DFT results

formula, space group, theory, remark, mixing enthalpy with respect to P321 TaNbN2 and P321 TaVN2 [meV per atom]
Ta3NbV2N6, P321, vdW-DF-cx, doubtful: it includes the strain energy of another functional's geometry, 16.88